{"formula": "glassy Ti–Zr–Ta–O (18.8 at.% Ti, 8.4 at.% Zr, 5.2 at.% Ta and 67.5 at.% O)", "xc": "DFT-r2SCAN", "remark": "a learned potential made the glass", "static k value": 24.855}
{"formula": "glassy Si–Ti–Na–O (28.2 at.% Si, 4.1 at.% Ti, 2.1 at.% Na and 65.6 at.% O)", "xc": "DFT-r2SCAN", "remark": "a learned potential made the glass", "static k value": 4.920}
{"formula": "glassy Sn–Ge–In–O (24.4 at.% Sn, 6.4 at.% Ge, 3 at.% In and 66.2 at.% O)", "xc": "DFT-r2SCAN", "remark": "a learned potential made the glass", "static k value": 13.879}
{"formula": "glassy Ta–Zr–O (20.1 at.% Ta, 9.9 at.% Zr and 70 at.% O)", "xc": "DFT-r2SCAN", "remark": "a learned potential made the glass", "static k value": 20.684}
{"formula": "glassy Hf–Ta–Si–O (21.3 at.% Hf, 6.8 at.% Ta, 4.2 at.% Si and 67.8 at.% O)", "xc": "DFT-r2SCAN", "remark": "a learned potential made the glass", "static k value": 15.944}
{"formula": "glassy Hf₂₅.₃Si₈O₆₆.₇", "xc": "DFT-r2SCAN", "remark": "a learned potential made the glass", "static k value": 14.719}
{"formula": "glassy Al–Hf–Si–O–N (20.3 at.% Al, 10.3 at.% Hf, 9.1 at.% Si, 42.2 at.% O and 18.1 at.% N)", "xc": "DFT-r2SCAN", "remark": "a learned potential made the glass", "static k value": 10.907}
{"formula": "glassy Al–Ta–La–O (14.5 at.% Al, 11.3 at.% Ta, 9.6 at.% La and 64.5 at.% O)", "xc": "DFT-r2SCAN", "remark": "a learned potential made the glass", "static k value": 14.706}
{"formula": "glassy Ti–Hf–Nb–Si–O (20.9 at.% Ti, 4.6 at.% Hf, 4.2 at.% Nb, 2.9 at.% Si and 67.4 at.% O)", "xc": "DFT-r2SCAN", "remark": "a learned potential made the glass", "static k value": 22.931}
{"formula": "glassy GeAsSe (atomic ratio Ge:As:Se = 19:40:41)", "xc": "DFT-r2SCAN", "remark": "a learned potential made the glass", "static k value": 11.644}
{"formula": "glassy GeSe (atomic ratio Ge:Se = 45:55)", "xc": "DFT-r2SCAN", "remark": "a learned potential made the glass", "static k value": 18.364}
{"formula": "glassy Al–Ti–Si–O (23.9 at.% Al, 7.5 at.% Ti, 6 at.% Si and 62.7 at.% O)", "xc": "DFT-r2SCAN", "remark": "a learned potential made the glass", "static k value": 10.284}